Calculated properties

crystal, symmetry, case, method, remark, net magnetization [μ_B/atom]
Pd6Cu5Ge, -, "(010) film, about 13 Å thick (on the ordered crystal's own axes), with Ni for the outermost Cu", r²SCAN, -, 0.17
Cr2O3, "Immm, orthorhombic", -, PBEsol+SOC, not the ground state, 1.20